r²SCAN+rVV10 predicts that K4NpS5 (I4/m) has a hole effective mass in the ab plane of 9.5 mₑ and an effective mass of holes in the c direction of 16 mₑ.

r²SCAN predicts that RhCu3K2F12 (C2) has a hole effective mass at 7° from the c axis of 20 mₑ.

r²SCAN gives Cm(OH)2Cl (P2_1/m) an effective hole mass along a direction 2° from the a axis of 7.0 mₑ and a hole effective mass along b of 8.3 mₑ.

r²SCAN predicts that Cu2NaAsS4 (I-42m) has a hole effective mass in the ab plane of 1.1 mₑ and an effective mass of holes in the c direction of 0.69 mₑ.

r²SCAN predicts that RhAgF4 (P2_1/c) has a mh* at 9° from [101] of 1.3 mₑ, a hole effective mass along b of 3.6 mₑ and a mh* at 18° from [10−1] of 5.2 mₑ.

r²SCAN gives FeLi3NaH6 (R-3m) a hole effective mass in the ab plane of 10 mₑ and an effective mass of holes in the c direction of 6.7 mₑ.

r²SCAN+rVV10 gives C4H4N6O2 (P2_1/c) a hole effective mass along b of 1.5 mₑ and a hole mass 2° off the ab-plane normal of 46 mₑ.

r²SCAN+rVV10 gives C13H9Cl2N5O2S (P-1) an effective mass of holes at 9° to the ac-plane normal of 1.9 mₑ and an effective hole mass along a direction 9° from the a axis of 2.6 mₑ.

r²SCAN gives MgLi4Ge2S7 (Cc) a mh* at 4° from [101] of 0.70 mₑ, a hole effective mass at 25° from the c axis of 4.9 mₑ and a hole effective mass along b of 6.6 mₑ.

r²SCAN predicts that Ba2Ca2OSe2F2 (I4/mmm) has a hole effective mass in the ab plane of 3.1 mₑ and an effective mass of holes in the c direction of 4.1 mₑ.

r²SCAN gives MnSrN2 (Cmce) a mh* along a of 0.60 mₑ, a hole effective mass along b of 2.8 mₑ and an effective mass of holes in the c direction of 6.6 mₑ.

r²SCAN+rVV10 predicts that IrI2Br (C2/m) has an effective hole mass along a direction 9° from the a axis of 1.8 mₑ, a hole effective mass along b of 1.9 mₑ and a hole mass 9° off the ab-plane normal of 3.4 mₑ.